We ran r²SCAN on Sr2ZrTiO6 (space group I4/m) and found that its E_form is -3.51 eV/atom.

When chalcopyrite magnesium silicon nitride is calculated with r²SCAN, the E_form is -1.34 eV/atom.

We ran r²SCAN on Sr3ZnNb2O9 (space group P-3m1) and found that its E_form is -3.00 eV/atom.

When YTlSe₂ (space group R3̄m, no. 166) is calculated with r²SCAN+rVV10, the E_form is -1.61 eV/atom.

When MgMnGa4Se8 (space group P-4) is calculated with r²SCAN+rVV10, the E_form is -0.85 eV/atom.

As measured, CrO2 (P42/mnm) has a formation enthalpy of -598 kJ/mol (298 K). We ran r²SCAN on rutile chromium dioxide (space group P4₂/mnm, no. 136) and found that its E_form is -2.19 eV/atom.

We ran r²SCAN on olivine-type ZnTm₂S₄ and found that its E_form is -1.99 eV/atom.

When TaCoSr₂O₆ (space group Fm3̄m, no. 225) is calculated with r²SCAN+U, the E_form is -2.87 eV/atom.

Measurements on CrN (Fm-3m) find a formation enthalpy of -0.646 eV/atom (298 K). When CrN (chromium nitride) (space group I4₁md, no. 109) is calculated with r²SCAN, the E_form is -0.50 eV/atom.

We ran r²SCAN+U on FeZn₂SbO₆ (space group R3, no. 146) and found that its E_form is -1.69 eV/atom.

When TbKGeS₄ (space group P2₁, no. 4) is calculated with r²SCAN+rVV10, the E_form is -1.48 eV/atom.

We ran r²SCAN+rVV10 on AuTe₂I (space group Pmma, no. 51) and found that its E_form is -0.12 eV/atom.

In experiments on ZnMoO4 (P-1), the formation enthalpy is -1139.7 kJ/mol, or -1.9687 eV/atom. When ZnMoO₄ (zinc molybdate) (space group P2₁/c, no. 14) is calculated with r²SCAN, the E_form is -1.98 eV/atom.

We ran r²SCAN+rVV10 on WMo2Se2S4 (space group P3m1) and found that its E_form is -0.87 eV/atom.

When AgBS₂ (space group C2/c, no. 15) is calculated with r²SCAN+rVV10, the E_form is -0.30 eV/atom.

We ran r²SCAN+rVV10 on CeTeCl (space group P4/nmm, no. 129) and found that its E_form is -2.22 eV/atom.